[LDA] polar orthorhombic (Pca21) HfO2 with Y on 9.38% of the cation sites and V on 9.38% of the cation sites, stress-free, one quasi-random Hf26Y3V3O64 cell (remark: not checked against measurements; uncertain, as one strain is very soft): Hill bulk modulus = 189 GPa, Hill shear modulus = 81 GPa
[LDA] C-doped Pca2₁ Hf₀.₅Zr₀.₅O₂ with C substituting on 1.56% of the anion sublattice and compensating O vacancies on 1.56% of O sites, zero stress, one Hf₁₆Zr₁₆CO₆₂ special quasirandom structure (SQS) (remark: not checked against measurements): Hill bulk modulus = 235 GPa, Hill shear modulus = 107 GPa